First-principles data

r²SCAN run on Mn₂AuGa in I4/mmm, No. 139 finished: E_form = -0.25 eV per atom
r²SCAN run on tungsten monophosphide (WP) in I4₁md, No. 109, (110) facet finished: γ_surf = 1.83 J/m^2
r²SCAN+U run on SrFeP₂O₇ in P2₁/c, No. 14 finished: largest site-resolved magnetic moment = 3.40 Bohr magnetons, μ_0M_s = 0.00 T, energy gain of the FM state over the most stable alternative spin configuration = -1 meV per magnetic atom
r²SCAN run on FeNi2Ge2 in Cm, (11-1) surface finished: γ_surf = 1.32 J/m^2
HSE06 run on Ca₂PbTe₃ in P4/nmm, No. 129 finished: computed min. direct gap = 1.67 eV
r²SCAN run on ScGa₃O₃ in C2/m, No. 12 finished: ΔE vs. competing phases = 49 meV/atom
r²SCAN run on MnCo4Ir2B5 in P-3m1 finished: largest site-resolved magnetic moment = 3.68 Bohr magnetons, μ_0M_s = 0.00 T, absolute value of the spin polarization at E_F = 0.00 %, energy gain of the FM state over the most stable alternative spin configuration = -11 meV per magnetic atom
r²SCAN run on RuRe₂O₆ in Pbcn, No. 60, (310) facet finished: workfunction = 5.43 eV
r²SCAN run on Eu₂Y₂Se₅ in C2/m, No. 12 finished: ρ = 5.59 g/cm3, ΔE vs. competing phases = 36 meV/atom, cohesive energy per atom = 5.04 eV per atom, DOS(E_F) = 0.18 per eV per atom
r²SCAN+U run on Ti₂IrO₆ in P2₁/c, No. 14 (remark: not an altermagnet, but too close in energy to one to be ranked) finished: spin polarisation of the current along its most favourable direction = 0.00 %, maximum altermagnetic spin splitting = 0.00 eV, mean altermagnetic spin-splitting energy ⟨ΔE⟩ = 0.000 eV
r²SCAN run on VSn₂ in Fddd, No. 70 finished: ρ = 7.71 g/cm3, cohesive energy per atom = 3.78 eV per atom, DOS(E_F) = 0.471 per eV per atom
r²SCAN run on V4ZnSi3 in I4/mmm finished: net spin moment = 0.00 μ_B/atom
r²SCAN+U+rVV10 run on VMoI₆ in P4₂/m, No. 84 finished: mean atomic volume = 38.1 A^3/atom
r²SCAN run on U₂FeIr₃ in P6₃/mmc, No. 194 finished: incompressibility = 192 GPa
r²SCAN+DMFT at 600 K, paramagnetic run on MnTh₂N₃ in Immm, No. 71, double counting: following, bands: r2scan, kelvin: 600 finished: PM-state E_gap (DMFT) = 0.0 eV, max. long-lived local moment m_z (DMFT, PM phase) = 1.57 Bohr magnetons, maximum root-mean-square z component of the instantaneous local moment in DMFT = 2.33 Bohr magnetons
r²SCAN run on Y₂CuHfO₆ in Pmc2₁, No. 26 finished: E_form = -3.18 eV per atom
r²SCAN run on Sm₂MoMn₃Si₄ in P-4m2, No. 115 finished: modulus of rigidity (G) = 59 GPa, E = 149 GPa
r²SCAN run on BaAlO₂(O₂) in P1, No. 1 finished: computed min. direct gap = 0.73 eV
r²SCAN run on TiMnSi in Pnma, No. 62 finished: modulus of rigidity (G) = 99 GPa, E = 238 GPa
r²SCAN+DMFT at 600 K with a fixed double counting, paramagnetic run on Nb₆Mn₆GeSi₅ in P-62m, No. 189, double counting: fixed, bands: r2scan, kelvin: 600 finished: PM-state E_gap (DMFT) = 0.0 eV, max. long-lived local moment m_z (DMFT, PM phase) = 1.16 Bohr magnetons, maximum root-mean-square z component of the instantaneous local moment in DMFT = 2.25 Bohr magnetons
HSE06+D3 run on Bi3SbTe6 in C2/m finished: E_form = -0.23 eV per atom
r²SCAN run on NaLa2Os3O11 in Pn-3 finished: ρ = 8.16 g/cm3, ΔE vs. competing phases = 56 meV/atom, cohesive energy per atom = 5.79 eV per atom
r²SCAN run on BeAlBO₄ in Pnma, No. 62 finished: E_form = -2.86 eV per atom
r²SCAN run on MgAu3Al5 in Imm2 finished: net spin moment = 0.00 μ_B/atom